[HISS] α-Al2O3 (R-3c), interstitial Ru, net spin 1 μB at charge +3 and 0 μB at charge +2, in a metastable form at charge +2: mass-weighted displacement ΔQ between the charge states (+3/+2) = 1.00 amu^½ Å, largest displacement of an atom between the charge states (+3/+2) = 0.07 Å
[HSE06] interstitial H near the interface of pseudomorphic Si on Si0.75Ge0.25(001), 1.3 Å into the Si from interface 1, bonded to 2 Si at charge +1, bonded to 1 Si at charge -1 (remark: one site in one model; this method missed its lab check; includes rebonding): mass-weighted displacement ΔQ between the charge states (+1/-1) = 5.0 amu^½ Å
[r2SCAN] alpha-quartz silica (P3221), H-Mg pair (H_{i}–Mg_{Si}), net spin 1 μB at charge -2 and 0 μB at charge -3 (remark: one charge is never the lowest (negative U); the pair isn't bound at some charges; an unsure charge correction): mass-weighted displacement ΔQ between the charge states (-2/-3) = 7.29 amu^½ Å, largest displacement of an atom between the charge states (-2/-3) = 1.45 Å
[HSE06] O vacancy in the vicinity of the a-InGaZnO4/a-HfO2 interface, 1.4 Å into the amorphous InGaZnO4 from interface 1, at a site bonded to 1 Ga + 2 Zn (remark: one site in one model; one charge is only metastable; the glass itself may hold the carrier; includes a wider rearrangement of the stack; the carrier is trapped on other atoms nearby; not converged with the cell's size; a lower structure may be missing; this method missed its lab check; includes rebonding): mass-weighted displacement ΔQ between the charge states (+2/0) = 28.0 amu^½ Å
[HSE06] 4H-silicon carbide (P63mc), native C interstitial, net spin 1 μB at charge -1 and 0 μB at charge -2: mass-weighted displacement ΔQ between the charge states (-1/-2) = 1.02 amu^½ Å, largest displacement of an atom between the charge states (-1/-2) = 0.11 Å
[r2SCAN] wurtzite gallium nitride, vacancy-Sc pair (Vac_{N}–Sc_{Ga}), net spin 1 μB at charge +2 and 0 μB at charge +1 (remark: one charge would lose its carrier to a band): mass-weighted displacement ΔQ between the charge states (+2/+1) = 3.36 amu^½ Å, largest displacement of an atom between the charge states (+2/+1) = 0.25 Å
[r2SCAN] monoclinic HfO2 (P21/c), interstitial H next to interstitial N, net spin 1 μB at charge +1 and 0 μB at charge 0, in a metastable form at charge +1 (remark: one charge is never the lowest (negative U)): mass-weighted displacement ΔQ between the charge states (+1/0) = 3.72 amu^½ Å, largest displacement of an atom between the charge states (+1/0) = 0.38 Å
[r2SCAN] IGZO (InGaZnO4) (P2/m), vacancy-Al pair (Vac_{O}–Al_{Zn}), with its cations ordered, on the O site with 3 In + 1 Zn neighbours at a mean 2.12 Å, net spin 1 μB at charge +2 and 0 μB at charge +1, in a metastable form at charge +1 (remark: one charge is never the lowest (negative U); the pair isn't bound at some charges): mass-weighted displacement ΔQ between the charge states (+2/+1) = 3.40 amu^½ Å, largest displacement of an atom between the charge states (+2/+1) = 0.18 Å
[HISS] silicon-I, Tc interstitial, net spin 1 μB at charge 0 and 2 μB at charge -1: mass-weighted displacement ΔQ between the charge states (0/-1) = 0.43 amu^½ Å, largest displacement of an atom between the charge states (0/-1) = 0.02 Å
[r2SCAN] wurtzite aluminum nitride, N-on-Al antisite, net spin 2 μB at charge -2 and 1 μB at charge -3, in a metastable form at charge -3: mass-weighted displacement ΔQ between the charge states (-2/-3) = 2.53 amu^½ Å, largest displacement of an atom between the charge states (-2/-3) = 0.53 Å
[HISS] β-Si3N4 (P63/m), interstitial C, net spin 1 μB at charge -1 and 0 μB at charge -2, in a metastable form at charge -2: mass-weighted displacement ΔQ between the charge states (-1/-2) = 4.46 amu^½ Å, largest displacement of an atom between the charge states (-1/-2) = 0.67 Å
[HSE06] zinc-blende gallium phosphide (F-43m), Tc atom occupying a Ga lattice site, net spin 1 μB at charge +1 and 0 μB at charge 0: mass-weighted displacement ΔQ between the charge states (+1/0) = 1.00 amu^½ Å, largest displacement of an atom between the charge states (+1/0) = 0.03 Å
[HSE06] O_i point defect near the interface of a-HfO2 on a-InGaZn4O7, 1.9 Å into the amorphous HfO2 from interface 1, bonded to 2 Hf + 1 O at charge +2, bonded to 4 Hf at charge -2 (remark: one site in one model; the glass itself may hold the carrier; not converged with the cell's size; this method missed its lab check; includes rebonding): mass-weighted displacement ΔQ between the charge states (+2/+1) = 23.1 amu^½ Å
[DD-r2SCAN] HfZrO4 (Pc), vacancy of Zr, net spin 0 μB at charge 0 and 1 μB at charge -1 (remark: the same atoms are lower as another defect): mass-weighted displacement ΔQ between the charge states (0/-1) = 6.40 amu^½ Å, largest displacement of an atom between the charge states (0/-1) = 1.07 Å
[r2SCAN] alpha-germanium, substitutional S impurity, net spin 1 μB at charge +1 and 0 μB at charge 0 (remark: it has rearranged away from the named sites): mass-weighted displacement ΔQ between the charge states (+1/0) = 7.82 amu^½ Å, largest displacement of an atom between the charge states (+1/0) = 1.04 Å
[DD-r2SCAN] monoclinic zirconia, O vacancy defect, on the O site with 3 Zr neighbours at a mean 2.09 Å, net spin 0 μB at charge +2 and 1 μB at charge +1: mass-weighted displacement ΔQ between the charge states (+2/+1) = 2.62 amu^½ Å, largest displacement of an atom between the charge states (+2/+1) = 0.20 Å
[HSE06] Si dangling bond (backed by three O) near the interface of SiO2 on Si(001) under 1.5% biaxial compression, 3.3 Å into the amorphous SiO2 from interface 2 (remark: one site in one model; one charge is only metastable; this method missed its lab check; includes rebonding): mass-weighted displacement ΔQ between the charge states (0/-1) = 9.7 amu^½ Å
[r2SCAN] wurtzite zinc oxide, Pd atom occupying a Zn lattice site, net spin 2 μB at charge 0 and 1 μB at charge -1 (remark: one charge would lose its carrier to a band): mass-weighted displacement ΔQ between the charge states (0/-1) = 4.73 amu^½ Å, largest displacement of an atom between the charge states (0/-1) = 0.41 Å
[HISS] beta-Ga2O3 (C2/m), vacancy of Ga, on the Ga site with 4 O neighbours at a mean 1.84 Å, net spin 2 μB at charge +1 and 1 μB at charge 0 (remark: the same atoms are lower as another defect; one charge is never the lowest (negative U)): mass-weighted displacement ΔQ between the charge states (+1/0) = 3.40 amu^½ Å, largest displacement of an atom between the charge states (+1/0) = 0.32 Å
[r2SCAN] zinc-blende GaAs (F-43m), P on Ga's site, net spin 1 μB at charge +1 and 0 μB at charge 0, in a metastable form at charge 0 (remark: the same atoms are lower as another defect): mass-weighted displacement ΔQ between the charge states (+1/0) = 1.84 amu^½ Å, largest displacement of an atom between the charge states (+1/0) = 0.08 Å
[HSE06] O vacancy near the interface of m-HfO2(001) on a-SiO2, 0.6 Å into the amorphous SiO2 from interface 1, at a site bonded to 1 Hf + 1 Si (remark: one site in one model; this method missed its lab check; includes rebonding): mass-weighted displacement ΔQ between the charge states (+2/0) = 12.5 amu^½ Å
[HSE06] N vacancy near the pseudomorphic Al0.25Ga0.75N/GaN(0001) interface, 1.6 Å into the GaN from interface 1, the Ga face, (0001), of GaN against Al0.25Ga0.75N, at a site bonded to 4 Ga (remark: one site in one model; this method missed its lab check): mass-weighted displacement ΔQ between the charge states (+3/+1) = 7.6 amu^½ Å
[HSE06] zinc-blende SiGe (F-43m), Ga on Si's site next to a vacancy of Si, an ordered alloy, net spin 0 μB at charge +1 and 1 μB at charge 0 (remark: the same atoms are lower as another defect): mass-weighted displacement ΔQ between the charge states (+1/0) = 3.08 amu^½ Å, largest displacement of an atom between the charge states (+1/0) = 0.25 Å